Calculated properties

fcc cobalt
functional: PBE
bulk modulus B: 225 GPa
measured: bulk modulus 187 GPa (fcc)